dried amorphous SiO2 surface exposing strained Si sites (free OH density 1.4 nm⁻²), reaction Ge2H6 → Ge2H5* + H* (with the H going to the surface's O, opening one of the surface's Si-O bonds), 1.45 nm² cell, gas at 10 Pa / transition-state theory on rev-vdW-DF2//r2SCAN+rVV10 (remark: this method missed its lab check on sticking probabilities; one patch of a glass that a learned potential made; the slab has a lower form) / Arrhenius activation energy Ea with the adsorbed state as initial state, T = 250 °C 1.18 eV / log10(k/s⁻¹) from the adsorbed state at 250 °C 1.4 / log10 of the reverse rate constant in s⁻¹ at 250 °C -4.6 / log10 of the reaction probability at 250 °C -11.1